r²SCAN+rVV10+SOC predicts that Mg<sub>2</sub>LiGaS<sub>4</sub> (I-42m, No. 121) has a ΔH<sub>f</sub> of -1.47 eV per atom.
optB86b-vdW gives AgSbSe (Pnma, No. 62) (remark: doubtful: it includes the strain energy of another functional's geometry) a ΔH<sub>f</sub> of -0.02 eV per atom.
MACE-MPA-0+D3(BJ) (machine-learned potential) predicts that Bi<sub>3</sub>AsS<sub>2</sub>Se<sub>4</sub> (Cm, No. 8) has a ΔH<sub>f</sub> of -0.38 eV per atom.
vdW-DF3-opt2 predicts that Cu2TiS3 (C2/m) (remark: doubtful: it includes the strain energy of another functional's geometry) has a ΔH<sub>f</sub> of -0.88 eV per atom.
DFT-LDA predicts that CsNa<sub>2</sub>TlCl<sub>4</sub> (P2/m, No. 10) has a ΔH<sub>f</sub> of -1.90 eV per atom.
r2SCAN meta-GGA gives HfVZn (P4/nmm, No. 129) a ΔH<sub>f</sub> of -0.04 eV per atom.
DFT-LDA gives Hf<sub>3</sub>C<sub>2</sub>N (I4/mmm, No. 139) a ΔH<sub>f</sub> of -1.52 eV per atom.
DFT (PBEsol) gives V4CuGa (Cmmm) a ΔH<sub>f</sub> of -0.01 eV per atom.
HSE06 hybrid DFT predicts that Ca<sub>3</sub>BeN<sub>2</sub>O (P4/mmm, No. 123) has a ΔH<sub>f</sub> of -1.54 eV per atom.
AM05 gives Ag<sub>2</sub>Ga<sub>2</sub>SeTe<sub>3</sub> (C2, No. 5) (remark: doubtful: it includes the strain energy of another functional's geometry) a ΔH<sub>f</sub> of -0.28 eV per atom.
r2SCAN meta-GGA gives MgCdSe<sub>2</sub> (Pmmn, No. 59) a ΔH<sub>f</sub> of -1.04 eV per atom.
r²SCAN+SOC predicts that In<sub>4</sub>LaY (F-43m, No. 216) has a ΔH<sub>f</sub> of -0.56 eV per atom.
RPA@r²SCAN gives Ba<sub>2</sub>S<sub>3</sub> (P-1, No. 2) (remark: doubtful: it includes the strain energy of another functional's geometry) a ΔH<sub>f</sub> of -1.93 eV per atom.
DFT (PBEsol) gives Cs<sub>4</sub>TeSe (P4/mmm, No. 123) a ΔH<sub>f</sub> of -1.06 eV per atom.
r2SCAN meta-GGA gives dilithium metasilicate (Cmc2<sub>1</sub>, No. 36) a ΔH<sub>f</sub> of -2.78 eV per atom. Experiment gives Li2SiO3 (Cmc21) a formation enthalpy of -1648.5 kJ/mol, or -2.8476 eV/atom (298 K).
r2SCAN meta-GGA gives RbLi2F3 (I4/mmm) a ΔH<sub>f</sub> of -3.10 eV per atom.
r²SCAN+D3(BJ) gives Zr<sub>3</sub>TaSi<sub>4</sub>Te<sub>4</sub> (I4mm, No. 107) a ΔH<sub>f</sub> of -0.80 eV per atom.
vdW-DF-cx gives BaZnO2 (P3121) a ΔH<sub>f</sub> of -2.30 eV per atom.
r²SCAN+D3(BJ)-ATM gives strontium thioaluminate (I422, No. 97) a ΔH<sub>f</sub> of -1.75 eV per atom.
vdW-DF-cx predicts that Ta<sub>2</sub>FeCoNi<sub>4</sub> (Cmmm, No. 65) (remark: doubtful: it includes the strain energy of another functional's geometry) has a ΔH<sub>f</sub> of -0.28 eV per atom.
HSE06 hybrid DFT predicts that Mn2As5P3 (P1) has a ΔH<sub>f</sub> of 0.09 eV per atom.
MACE-MPA-0 (machine-learned potential) gives MgScAlO<sub>4</sub> (Imma, No. 74) a ΔH<sub>f</sub> of -3.23 eV per atom.
r2SCAN meta-GGA gives Nb4AlGeC2 (P-6m2) a ΔH<sub>f</sub> of -0.61 eV per atom.
r2SCAN meta-GGA predicts that Cs<sub>2</sub>NaLiZn<sub>2</sub>Se<sub>4</sub> (C222, No. 21) has a ΔH<sub>f</sub> of -1.20 eV per atom.